Calculated properties

compound & system & functional & remark & EB(F 1s) (adsorbate-free surface E_vac = 0, calibrated to one experimental line) [eV] \\
\hline
HfO₂(001) (monoclinic, aminated, 3.8 bridging NH₂ + 3.8 bridging OH per nm²) & F atom (bonded to N of the surface) of reacted F2 (split into F (on N) and F (on Hf)), coverage 0.95 per nm² & HSE06 ΔSCF on r2SCAN+rVV10 geometries & its lab check passed, but had no case like this; the surface is metastable, as it has a lower form; other products may be lower; less sure, as electrons probably drifted into a level that the hole pulls down & 691.61 \\